Q: What does ωB97M-V/SMD//B3LYP-D4 with no outer waters give for [Bi(H3SiO4)2(H2O)3]+ in water (roughly square pyramidal, singlet, ligand bound by 2 O, protonated at O ×6; ligand, in any protonation state: silicate)?
A: The intrinsic atomic orbital charge on Bi is 1.84 e, the mean intrinsic atomic orbital charge per H3SiO4 ligand is -0.57 e, the mean intrinsic atomic orbital charge per water ligand is 0.10 e and the intrinsic atomic orbital charge on the most positive H is 0.437 e.